Calculated properties

1. intermediate in the aqueous cleavage of the Sn-N bond of SnF3-NHSn(OH)3 (a cluster model of the oxidised surface of a nitride of Sn) by F⁻, 3 further explicit waters, etchant at 1 mol/L, a path on which the metal first binds the new group; at this point: with the bond whole and a new group other than water on the metal: B3LYP-D4/C-PCM r(Sn–N_leaving) 2.173 Å, interatomic distance between Sn and O in the new bond 2.053 Å, angle θ between the newly formed bond and the bond to the leaving group (LG) 93 °
2. transition state of the gas-phase ligand exchange Sn(N(CH3)2)4 + Al(CH3)3 → Sn(N(CH3)2)3(CH3) + Al(N(CH3)2)(CH3)2, singlet path: ωB97X-D3(BJ) length of the Sn-N bond being cleaved 2.66 Å, order of the breaking tin-nitrogen bond from Mayer analysis 0.20, length of the Al-C bond being cleaved 2.46 Å, order of the breaking aluminum-carbon bond from Mayer analysis 0.24, bond-forming Sn···C distance 2.17 Å, BO_Mayer(Sn–C) of the forming bond 0.95